HSE12s predicts that S1 Sc4 (101̄1) [#166] (film thickness 11.7 Å) has a theoretical E_gap of 0.00 eV.